Computed values

| formula | symmetry | theory | volume [Å³ per atom] |
|---|---|---|---|
| HfNbAlC | #186 | MACE-MPA-0 (machine-learned potential) | 15.8 |